Simulation summary

According to DFT (r2SCAN), TaSi5Ge6 [C2] has a calculated band gap of 0.00 eV. As measured, MgSiO3 (enstatite, Pbca) has a band gap of 8.8 eV (300 K, normal-incidence specular reflectance). According to HSE06+D3(BJ)-ATM, akimotoite (magnesium metasilicate) has a calculated band gap of 8.02 eV.